DFT results

* Fr2 Te3 Zn2 in P-1, Bi incorporated on the Te sublattice (BiTe) (3-fold site), 1 out of 15: DFT-r2SCAN theoretical widest gap near the Fermi level 1.049 eV, theoretical gap between filled and empty levels 0.000 eV
* delafossite AgAlO2 in R-3m, Cr incorporated on the Ag sublattice (CrAg), 25% Cr doping: AM05 net spin moment of the cell 4.991 μB, largest spin moment on one atom 3.590 μB
* Cs1 F6 La1 Pb1 in P3, neutral H interstitial defect (H(i)), 27-atom supercell, elemental reference states: PET-OMat-S (machine-learned potential) formation energy 1.64 eV
* BiSb2GaTe6 in Cm: rVV10 formation energy -0.14 eV per atom
* Cl5 Ni1 Rb2 in I4mm: PBEsol+SOC magnetic moment 0.12 μB per atom
* Ge1 Mg1 P2 in I-42d, Pt incorporated on the Ge sublattice (PtGe), 1 out of 8: DFT-HSE06 (remark: doubtful: it includes the strain energy of another functional's geometry) substitution energy 1.61 eV
* Ga4TeSeS2, sheet: r2SCAN+D4 (remark: doubtful) electron affinity 3.60 eV
* tetragonal CePdAl3 (100), d_slab = 8.5 Å: DFT-HSE06 work function 4.13 eV
* Hf2 Mo1 Ru1 in P4/mmm, Mn incorporated on the Ru sublattice (MnRu), 1 out of 8: r2SCAN+rVV10 substitution energy 1.89 eV
* RhCu2In in I-4m2, (100) surface, 7.8 Å film: DFT (LDA) (remark: doubtful) density of states within about 0.2 eV of the Fermi level 0.530 states/eV per atom
* ordered Hf0.5Ti0.5S0.5Se1.5 in Pm, 2D form, layer count 2: rVV10 work function 5.53 eV
* ordered InP0.75Sb0.25 in Amm2, Te incorporated on the Sb sublattice (TeSb), 1 out of 4: DFT-r2SCAN lattice constant a 4.315 Å, lattice constant b 17.16 Å, lattice constant c 12.19 Å, mean distance from the doped site to its 4 nearest neighbours 2.889 Å, change in volume per atom 1.197 %
* Cu1 Ge1 in P6_3/mmc, neutral Ge vacancy defect (VGe), supercell of 32 atoms, under germanium-rich conditions: DFT-r2SCAN formation energy 0.92 eV
* Au1 Cu1 Ga1 Sc1 in F-43m, Ag incorporated on the Cu sublattice (AgCu), 1 out of 8: r2SCAN+SOC substitution energy 0.12 eV
* O3 Si1 Zn1 in R3m, N incorporated on the O sublattice (NO) (site 1 of 3), 4.76% N doping: PBEsol+SOC (remark: doubtful) theoretical widest gap near the Fermi level 0.985 eV
* Ag5 Pd2 (001) in C2/c, d_slab = 7.3 Å: DFT-PBEsol work function 4.51 eV